{"formula": "m-zirconium(IV) oxide", "case": "Ag_i center", "xc": "DD-RSH-CAM", "nearest-neighbour Ag–O distance, charge state +3 [angstrom]": 1.94, "nearest-neighbour Ag–O distance, charge state +2 [angstrom]": 2.05, "nearest-neighbour Ag–O distance, charge state +1 [angstrom]": 2.14, "nearest-neighbour Ag–O distance, charge state -1 [angstrom]": 2.13}